Calculated properties

AlCl3 adsorbed on α-quartz SiO2(10-10) with 7.6 vicinal silanols per nm², adsorbed as the whole molecule, 0.76 per square nanometre by rev-vdW-DF2//r2SCAN+rVV10 (remark: the same calculation in r2SCAN+rVV10 missed its lab check) -> adsorption energy relative to ½ Al2Cl6 -0.91 eV